## cubic NbC, biaxially strained by +0.8% in the (111) plane
PBEsol results
lowest Γ-point phonon frequency excluding acoustic modes (imaginary reported as negative): 529.5 cm-1

## B4 ZnO
PBEsol results
lowest Γ-point phonon frequency excluding acoustic modes (imaginary reported as negative): 87.47 cm-1
κ$_{l}$,avg (300 K): 46.59 W/m·K
lattice thermal conductivity perpendicular to the c axis at 300 K: 44.54 W/m·K
lattice thermal conductivity in the c direction at 300 K: 50.71 W/m·K
κ$_{l}$,avg (300 K, no isotope scattering): 51.83 W/m·K
lab value: thermal conductivity = 0.6 W/(cm K), thermal conductivity = 60 W/(m K) (wurtzite, in the basal plane), thermal conductivity = 54 W/(m K) (single crystal, along c, 300 K)

## AlBN$_{2}$ (space group R3m, no. 160), +1% uniaxial strain parallel to [0001]
PBEsol results
lowest Γ-point phonon frequency excluding acoustic modes (imaginary reported as negative): 301.1 cm-1
κ$_{l}$,avg (300 K): 33.37 W/m·K
lattice thermal conductivity perpendicular to the c axis at 300 K: 30.52 W/m·K
κ$_{l}$,avg (300 K, no isotope scattering): 33.78 W/m·K

## InGa$_{3}$P$_{4}$ (space group P-4m2, no. 115)
PBEsol results
lowest Γ-point phonon frequency excluding acoustic modes (imaginary reported as negative): 67.49 cm-1
κ$_{l}$,avg (300 K): 43.28 W/m·K
lattice thermal conductivity perpendicular to the c axis at 300 K: 48.40 W/m·K
lattice thermal conductivity in the c direction at 300 K: 33.05 W/m·K
κ$_{l}$,avg (300 K, no isotope scattering): 45.46 W/m·K